Calculations on perovskite SrHfO3 with 2 substitutional Y_Hf and 1 V_O in 8 formula units (most stable configuration found, fully relaxed, Pm symmetry, pseudocubic a ≤ b ≤ c, clamped single-domain values at 0 K) with DFT (LDA) (remark: the same calculation in r2SCAN+rVV10 missed its lab check) yield a min. principal dielectric constant (static) of 23.4, an intermediate principal static dielectric constant of 25.7 and a largest principal component of the total (electronic + ionic) static dielectric tensor of 33.0.
With r2SCAN+rVV10 with PBEsol's Born charges and ε∞, we obtain for TiO2 (anatase, 8 f.u. cell, 3 Te in place of Ti) (P1, one SQS relaxed to σ_ij = 0, ideal anatase frame with a ≤ b, single domain, 0 K, constant strain) (remark: this method missed its lab check; the anatase cell is partly reconstructed; the cell is polar, so this may be a frozen ferroelectric's response) a min. principal dielectric constant (static) of 20.0, an intermediate principal static dielectric constant of 26.6 and a largest principal component of the total (electronic + ionic) static dielectric tensor of 51.6.
With DFT-PBEsol, we obtain for perovskite SrTiO3:Mg,Ta (1 Mg_Ti + 2 Ta_Ti per 8 f.u.) (stress-free P1 cell, most stable ordering found, pseudocubic frame with a ≤ b ≤ c, single-domain state at 0 K, strain held fixed) (remark: the same calculation in r2SCAN+rVV10 missed its lab check; the cell is polar, so this may be a frozen ferroelectric's response; its symmetry isn't settled; omits the quantum motion that keeps real SrTiO3 non-polar) a min. principal dielectric constant (static) of 60.2, an intermediate principal static dielectric constant of 237 and a largest principal component of the total (electronic + ionic) static dielectric tensor of 293.
With DFT (LDA), we obtain for anatase-structured TiO2 ((112)-oriented film under +3% biaxial strain, space group C2/c, axes of the ideal anatase cell with a ≤ b, single domain, 0 K, constant strain) (remark: the same calculation in r2SCAN+rVV10 missed its lab check) a min. principal dielectric constant (static) of 28.2, an intermediate principal static dielectric constant of 57.0 and a largest principal component of the total (electronic + ionic) static dielectric tensor of 65.7.
With DFT-PBEsol, we obtain for perovskite SrTiO3:Ca (4 Ca_Sr per 8 f.u.) (one quasi-random cell, (111) film at 0% biaxial strain, space group P1, pseudocubic axes a ≤ b ≤ c, single domain at 0 K and fixed strain) (remark: the same calculation in r2SCAN+rVV10 missed its lab check; the perovskite cell's tilts and polarity may come from its cation order; a very soft mode makes the permittivity uncertain normal to the film; the cell is polar, so this may be a frozen ferroelectric's response; omits the quantum motion that keeps real SrTiO3 non-polar) a min. principal dielectric constant (static) of 41.3, an intermediate principal static dielectric constant of 171 and a largest principal component of the total (electronic + ionic) static dielectric tensor of 388.
Calculations on an anatase-phase TiO2/HfO2 superlattice with (100) interfaces (1 and 1 cation planes in turn, stress-free, space group P21/m, the ideal anatase cell's axes, single domain at 0 K and fixed strain) with r2SCAN+rVV10 with PBEsol's Born charges and ε∞ (remark: this method missed its lab check) yield a min. principal dielectric constant (static) of 12.4, an intermediate principal static dielectric constant of 27.1 and a largest principal component of the total (electronic + ionic) static dielectric tensor of 46.0.
Calculations on perovskite SrTiO3:Ba (1 Ba_Sr per 4 f.u.) ((110) film at -2% biaxial strain, space group Pmm2, pseudocubic axes a ≤ b, single domain at 0 K and fixed strain) with DFT (LDA) (remark: the same calculation in r2SCAN+rVV10 missed its lab check; functionals disagree over twofold along one direction; functionals disagree on how polar it is; for one orientation of the dopants; the cell is polar, so this may be a frozen ferroelectric's response; omits the quantum motion that keeps real SrTiO3 non-polar) yield a min. principal dielectric constant (static) of 109, an intermediate principal static dielectric constant of 419 and a largest principal component of the total (electronic + ionic) static dielectric tensor of 464.
With DFT-PBEsol, we obtain for a superlattice built from repeated rutile TiO2/SnO2 (101) bilayers (alternating 2 and 1 cation planes, relaxed to zero stress, space group P21/c, ideal rutile axes, single-domain response at constant strain and 0 K) (remark: the same calculation in r2SCAN+rVV10 missed its lab check; the rutile cell can't hold a distortion that may lower it; undoped rutile TiO2 comes out much too soft) a min. principal dielectric constant (static) of 31.2, an intermediate principal static dielectric constant of 33.6 and a largest principal component of the total (electronic + ionic) static dielectric tensor of 47.2.
With DFT-PBEsol, we obtain for perovskite SrSnO3 ((001) film at -2% biaxial strain, space group P21/m, pseudocubic axes a ≤ b, single domain at 0 K and fixed strain) (remark: not checked against measurements) a min. principal dielectric constant (static) of 14.1, an intermediate principal static dielectric constant of 15.8 and a largest principal component of the total (electronic + ionic) static dielectric tensor of 18.7.
Calculations on La/F co-substituted rutile TiO2 (1 Ti-site La and 1 O-site F per 8 f.u.) (configuration: lowest energy found, geometry: stress-free, space group: P1, axes: ideal rutile with a ≤ b, single domain, 0 K, fixed strain) with DFT-PBEsol (remark: the same calculation in r2SCAN+rVV10 missed its lab check; the rutile cell is partly reconstructed; the cell is polar, so this may be a frozen ferroelectric's response; undoped rutile TiO2 comes out much too soft) yield a min. principal dielectric constant (static) of 14.4, an intermediate principal static dielectric constant of 48.2 and a largest principal component of the total (electronic + ionic) static dielectric tensor of 52.9.
With DFT-PBEsol, we obtain for anatase TiO2 with 1 Pb for Ti and 2 Ta for Ti in 8 formula units (lowest arrangement found, stress-free, space group P2, the ideal anatase cell's axes a ≤ b, single domain at 0 K and fixed strain) (remark: the same calculation in r2SCAN+rVV10 missed its lab check; functionals disagree on how polar it is) a min. principal dielectric constant (static) of 23.4, an intermediate principal static dielectric constant of 39.0 and a largest principal component of the total (electronic + ionic) static dielectric tensor of 49.7.
Calculations on rutile TiO2 with 4 F for O and 1 Ti vacancy in 16 formula units (lowest arrangement found, stress-free, space group P1, the ideal rutile cell's axes a ≤ b, single domain at 0 K and fixed strain) with r2SCAN+rVV10 with PBEsol's Born charges and ε∞ (remark: this method missed its lab check; the cell is polar, so this may be a frozen ferroelectric's response; undoped rutile TiO2 comes out much too soft) yield a min. principal dielectric constant (static) of 146, an intermediate principal static dielectric constant of 162 and a largest principal component of the total (electronic + ionic) static dielectric tensor of 239.
Calculations on perovskite-type SrHfO3 in which aluminum replaces 1 of the hafnium atoms and fluorine replaces 1 of the oxygen atoms in 8 formula units (stress-free P1 cell, most stable ordering found, pseudocubic frame with a ≤ b ≤ c, single-domain state at 0 K, strain held fixed) with DFT-PBEsol (remark: the same calculation in r2SCAN+rVV10 missed its lab check) yield a min. principal dielectric constant (static) of 24.3, an intermediate principal static dielectric constant of 26.7 and a largest principal component of the total (electronic + ionic) static dielectric tensor of 37.5.
Calculations on perovskite-phase GdAlO3 (monodomain Pnma crystal, T = 0 K, strain clamped at the stress-free state, pseudocubic axes with a ≤ b ≤ c) with r2SCAN+rVV10 with PBEsol's Born charges and ε∞ yield a min. principal dielectric constant (static) of 16.8, an intermediate principal static dielectric constant of 17.9 and a largest principal component of the total (electronic + ionic) static dielectric tensor of 18.0.
With r2SCAN+rVV10 with PBEsol's Born charges and ε∞, we obtain for perovskite-phase KNbO3 ((001) film at +1% biaxial strain, space group Amm2, pseudocubic axes a ≤ b, single domain at 0 K and fixed strain) (remark: this method missed its lab check; functionals disagree over twofold along one direction; the cell is polar, so this may be a frozen ferroelectric's response) a min. principal dielectric constant (static) of 19.8, an intermediate principal static dielectric constant of 30.0 and a largest principal component of the total (electronic + ionic) static dielectric tensor of 449.
With DFT (LDA), we obtain for perovskite-phase CdHfO3 (zero-stress R3c structure, a_pc ≤ b_pc ≤ c_pc, single domain, fixed strain, T = 0 K) (remark: not checked against measurements) a min. principal dielectric constant (static) of 21.1, an intermediate principal static dielectric constant of 21.1 and a largest principal component of the total (electronic + ionic) static dielectric tensor of 28.8.
With r2SCAN+rVV10 with PBEsol's Born charges and ε∞, we obtain for rutile-type TiO2 with 1 Al and 1 P substituted on the Ti sublattice per 16-formula-unit cell (configuration: lowest energy found, geometry: stress-free, space group: P1, axes: ideal rutile with a ≤ b, single domain, 0 K, fixed strain) (remark: this method missed its lab check; the rutile cell can't hold a distortion that may lower it; the cell is polar, so this may be a frozen ferroelectric's response; undoped rutile TiO2 comes out much too soft) a min. principal dielectric constant (static) of 93.9, an intermediate principal static dielectric constant of 124 and a largest principal component of the total (electronic + ionic) static dielectric tensor of 178.
With DFT (LDA), we obtain for perovskite-type SrTiO3 in which lanthanum replaces 6 of the strontium atoms and aluminum replaces 6 of the titanium atoms in 8 formula units (one quasi-random cell, stress-free, space group Ama2, pseudocubic axes a ≤ b ≤ c, single domain at 0 K and fixed strain) (remark: the same calculation in r2SCAN+rVV10 missed its lab check; omits the quantum motion that keeps real SrTiO3 non-polar) a min. principal dielectric constant (static) of 27.1, an intermediate principal static dielectric constant of 28.5 and a largest principal component of the total (electronic + ionic) static dielectric tensor of 33.4.
With DFT (LDA), we obtain for perovskite-phase SrHfO3 (film with -1% equibiaxial strain in the (001) plane, P21/m symmetry, axes a_pc ≤ b_pc, monodomain, cell fully clamped, 0 K) (remark: not checked against measurements) a min. principal dielectric constant (static) of 23.4, an intermediate principal static dielectric constant of 26.6 and a largest principal component of the total (electronic + ionic) static dielectric tensor of 29.7.
With DFT-PBEsol, we obtain for perovskite BaTiO3 ((111) film at +2% biaxial strain, space group Cm, pseudocubic axes a ≤ b ≤ c, single domain at 0 K and fixed strain) (remark: the same calculation in r2SCAN+rVV10 missed its lab check; the cell is polar, so this may be a frozen ferroelectric's response) a min. principal dielectric constant (static) of 23.9, an intermediate principal static dielectric constant of 41.4 and a largest principal component of the total (electronic + ionic) static dielectric tensor of 47.2.
Calculations on perovskite-phase SrTiO3 ((111) film clamped to the lattice of BaSnO3, space group Cc, pseudocubic axes a ≤ b ≤ c, single domain at 0 K and fixed strain) with r2SCAN+rVV10 with PBEsol's Born charges and ε∞ (remark: this method missed its lab check; the cell is polar, so this may be a frozen ferroelectric's response; omits the quantum motion that keeps real SrTiO3 non-polar) yield a min. principal dielectric constant (static) of 25.5, an intermediate principal static dielectric constant of 35.4 and a largest principal component of the total (electronic + ionic) static dielectric tensor of 75.4.
With DFT-PBEsol, we obtain for TiO2:Mg,H (rutile, 1 Mg_Ti + 2 H_i in 16 f.u.) (configuration: lowest energy found, geometry: stress-free, space group: P1, axes: ideal rutile with a ≤ b, single domain, 0 K, fixed strain) (remark: the same calculation in r2SCAN+rVV10 missed its lab check; the rutile cell can't hold a distortion that may lower it; a very soft mode makes the permittivity uncertain along one axis; functionals disagree over twofold along one direction; functionals disagree on whether it's polar; the cell is polar, so this may be a frozen ferroelectric's response; undoped rutile TiO2 comes out much too soft) a min. principal dielectric constant (static) of 126, an intermediate principal static dielectric constant of 187 and a largest principal component of the total (electronic + ionic) static dielectric tensor of 770.
With r2SCAN+rVV10 with PBEsol's Born charges and ε∞, we obtain for Be-substituted rocksalt MgO (6 Be_Mg per 16-f.u. cell) (single SQS cell clamped at its stress-free shape and volume, P1 space group, pseudocubic setting with a ≤ b ≤ c, one domain, T = 0 K) (remark: this method missed its lab check; the rock-salt cell is probably only metastable; the rock-salt cell is far from its ideal form; r2SCAN+rVV10 misses the rise in permittivity seen in real (Be,Mg)O films) a min. principal dielectric constant (static) of 7.60, an intermediate principal static dielectric constant of 9.51 and a largest principal component of the total (electronic + ionic) static dielectric tensor of 11.1.
With DFT (LDA), we obtain for perovskite SrTiO3:Hf (1 Hf_Ti per 4 f.u.) (stress-free, space group P1, pseudocubic axes a ≤ b ≤ c, single domain at 0 K and fixed strain) (remark: the same calculation in r2SCAN+rVV10 missed its lab check; a very soft mode makes the permittivity uncertain along one axis; functionals disagree over twofold along one direction; the cell is polar, so this may be a frozen ferroelectric's response; its symmetry isn't settled; omits the quantum motion that keeps real SrTiO3 non-polar) a min. principal dielectric constant (static) of 56.7, an intermediate principal static dielectric constant of 253 and a largest principal component of the total (electronic + ionic) static dielectric tensor of 331.